Simulation summary

Mg3Pd3Zn2 in Immm was studied in r2SCAN, where its mean net atomic charge of Mg from Bader analysis equals 1.58 e, its mean net atomic charge of Pd from Bader analysis equals -1.51 e and its mean net atomic charge of Zn from Bader analysis equals -0.09 e. Within r2SCAN+rVV10, BaIn2P2 in P21/c is found to have a mean net atomic charge of Ba from Bader analysis of 1.40 e, a mean net atomic charge of In from Bader analysis of 0.54 e and a mean net atomic charge of P from Bader analysis of -1.24 e. Within r2SCAN+rVV10, LiInPaSe3 in P21/m is found to have a mean net atomic charge of Li from Bader analysis of 0.87 e, a mean net atomic charge of In from Bader analysis of 0.66 e, a mean net atomic charge of Pa from Bader analysis of 2.08 e and a mean net atomic charge of Se from Bader analysis of -1.20 e. Cs3RuO3 in Cmcm was studied in r2SCAN+rVV10, where its mean net atomic charge of Cs from Bader analysis equals 0.80 e, its mean net atomic charge of Ru from Bader analysis equals 1.01 e and its mean net atomic charge of O from Bader analysis equals -1.13 e. Within r2SCAN, Nb2Fe3Al in P63/mmc is found to have a mean net atomic charge of Nb from Bader analysis of 0.75 e, a mean net atomic charge of Fe from Bader analysis of -0.91 e and a mean net atomic charge of Al from Bader analysis of 1.22 e. Within r2SCAN, CsNa3P4O12·4H2O in Imm2 is found to have a mean net atomic charge of Cs from Bader analysis of 0.92 e, a mean net atomic charge of Na from Bader analysis of 0.90 e, a mean net atomic charge of H from Bader analysis of 0.61 e, a mean net atomic charge of P from Bader analysis of 3.85 e and a mean net atomic charge of O from Bader analysis of -1.50 e. Within r2SCAN, BaAg3Au in I4mm is found to have a mean net atomic charge of Ba from Bader analysis of 1.35 e, a mean net atomic charge of Ag from Bader analysis of -0.20 e and a mean net atomic charge of Au from Bader analysis of -0.76 e. PbZrO3 in Pnma was studied in r2SCAN, where its mean net atomic charge of Pb from Bader analysis equals 1.39 e, its mean net atomic charge of Zr from Bader analysis equals 2.67 e and its mean net atomic charge of O from Bader analysis equals -1.35 e. Within r2SCAN+U+rVV10, ordered Zr0.5Ti0.5I3 in C2/m is found to have a mean net atomic charge of Zr from Bader analysis of 1.97 e, a mean net atomic charge of Ti from Bader analysis of 1.42 e and a mean net atomic charge of I from Bader analysis of -0.56 e. InGaBi in P21/m was studied in r2SCAN+rVV10, where its mean net atomic charge of In from Bader analysis equals 0.16 e, its mean net atomic charge of Ga from Bader analysis equals 0.01 e and its mean net atomic charge of Bi from Bader analysis equals -0.17 e. Within r2SCAN+rVV10, Ba2Bi in Pnma is found to have a mean net atomic charge of Ba from Bader analysis of 0.94 e and a mean net atomic charge of Bi from Bader analysis of -1.88 e. Within r2SCAN+rVV10, Cs2B12Br12 in R-3 is found to have a mean net atomic charge of Cs from Bader analysis of 0.85 e, a mean net atomic charge of B from Bader analysis of 0.46 e and a mean net atomic charge of Br from Bader analysis of -0.60 e.